Crystal; Space group; System; Method; EA [eV]
TiGeO4 (010) surface; Cmmm, #65; 9.8 Å film; BLYP; 6.5